{"compound": "Sr2HfTiO6", "space_group": "Fm-3m", "system": "+1.6% (111) biaxial strain", "method": "DFT (PBE)", "lattice constant a [Å]": 8.133, "ρ_calc [g cm⁻³]": 6.147, "mean distance to the closest neighbouring atom [Å]": 2.164, "shortest O nearest-neighbour distance [Å]": 1.986, "d_max from O to its first coordination shell [Å]": 2.081, "strain perpendicular to the (111) plane [%]": -1.112}
{"compound": "GeSiO4", "space_group": "P21", "system": "+1.5% biaxial strain in the (001) plane", "method": "DFT (PBE)", "lattice constant a [Å]": 5.156, "lattice constant b [Å]": 5.192, "unit-cell parameter c [Å]": 7.127, "ρ_calc [g cm⁻³]": 2.867, "mean distance to the closest neighbouring atom [Å]": 1.673, "shortest Ge nearest-neighbour distance [Å]": 1.753}
{"compound": "LiInSeTe", "space_group": "I212121", "method": "DFT (PBE)", "lattice constant a [Å]": 6.187, "lattice constant b [Å]": 6.378, "unit-cell parameter c [Å]": 12.30, "ρ_calc [g cm⁻³]": 4.492, "mean distance to the closest neighbouring atom [Å]": 2.653, "shortest Li nearest-neighbour distance [Å]": 2.592}
{"compound": "ScCu2GaO4", "space_group": "P-3m1", "system": "3 GPa", "method": "DFT (PBEsol)", "lattice constant a [Å]": 3.065, "unit-cell parameter c [Å]": 11.37, "ρ_calc [g cm⁻³]": 5.491, "mean distance to the closest neighbouring atom [Å]": 1.875, "shortest O nearest-neighbour distance [Å]": 1.812, "d_max from O to its first coordination shell [Å]": 2.018}
{"compound": "In3NAsSb", "space_group": "P3m1", "system": "1 GPa", "method": "DFT (PBEsol)", "lattice constant a [Å]": 4.078, "unit-cell parameter c [Å]": 20.79, "ρ_calc [g cm⁻³]": 6.156, "mean distance to the closest neighbouring atom [Å]": 2.436, "shortest As nearest-neighbour distance [Å]": 2.553, "d_max from As to its first coordination shell [Å]": 2.595}
{"compound": "K2CoVF8", "space_group": "Cmme", "method": "PBE+U", "lattice constant a [Å]": 11.07, "lattice constant b [Å]": 11.10, "unit-cell parameter c [Å]": 5.986}
{"compound": "Ga3Al2N5", "space_group": "I-4m2", "system": "uniaxial strain ∥ [001]: +1%", "method": "DFT (PBE)", "lattice constant a [Å]": 3.167, "unit-cell parameter c [Å]": 22.62, "ρ_calc [g cm⁻³]": 4.876, "mean distance to the closest neighbouring atom [Å]": 1.939, "shortest N nearest-neighbour distance [Å]": 1.912, "d_max from N to its first coordination shell [Å]": 1.971}
{"compound": "TaNb3P4", "space_group": "C2", "method": "DFT (PBEsol)", "lattice constant a [Å]": 4.694, "lattice constant b [Å]": 11.28, "unit-cell parameter c [Å]": 4.694, "ρ_calc [g cm⁻³]": 7.800, "mean distance to the closest neighbouring atom [Å]": 2.515, "lattice parameter β (conventional cell) [deg]": 90.09}
{"compound": "W4SSe7", "space_group": "P3m1", "method": "PBE+D3(BJ)", "lattice constant a [Å]": 3.264, "unit-cell parameter c [Å]": 25.42, "ρ_calc [g cm⁻³]": 9.349, "mean distance to the closest neighbouring atom [Å]": 2.515, "shortest Se nearest-neighbour distance [Å]": 2.533, "d_max from Se to its first coordination shell [Å]": 2.540}
{"compound": "FeNiMn4O8", "space_group": "P1", "method": "PBE+U", "lattice constant a [Å]": 5.981, "lattice constant b [Å]": 6.045, "unit-cell parameter c [Å]": 6.049}
{"compound": "stannite Cu2CoSiS4", "measured": "a = 5.27, c = 10.327 Å (stannite, 300 K), density 3.96 g/cm³ (tetragonal, calculated from X-ray cell)", "method": "r2SCAN meta-GGA", "lattice constant a [Å]": 5.185, "unit-cell parameter c [Å]": 10.43, "ρ_calc [g cm⁻³]": 4.054, "mean distance to the closest neighbouring atom [Å]": 2.203, "shortest S nearest-neighbour distance [Å]": 2.155, "d_max from S to its first coordination shell [Å]": 2.301}
{"compound": "SrCaTiMnO6", "space_group": "Pmmm", "system": "-1.5% biaxial strain in the (001) plane", "method": "DFT (PBEsol)", "lattice constant a [Å]": 3.768, "lattice constant b [Å]": 5.280, "unit-cell parameter c [Å]": 5.428, "ρ_calc [g cm⁻³]": 5.021, "mean distance to the closest neighbouring atom [Å]": 2.024, "shortest Ti nearest-neighbour distance [Å]": 1.884}